Simulation summary

[r²SCAN+rVV10] MoO2Cl2 adsorbed on fluorinated anatase TiO2(101), with 5.2 terminal F and 5.2 bridging F per nm², coverage 0.86 per nm², intact (remark: at best metastable, as a reacted form is lower in r2SCAN+rVV10): minimum nonbonded Mo(ads)···F(surf) distance = 2.91 angstrom, largest Mo-O bond length change upon adsorption = 0.008 angstrom, largest Mo-Cl bond length change upon adsorption = 0.005 angstrom